In the lab, Pt (Fm-3m) shows a bulk modulus of 277 GPa (fcc). DFT (PBEsol) gives Pt (space group Fm-3m) a bulk modulus of 288 GPa.
DFT (PBEsol) predicts that antiperovskite Sc3InC (space group Pm-3m) (remark: without LO-TO splitting) has a highest phonon wavenumber at q = 0 (without LO–TO splitting) of 451 cm^-1.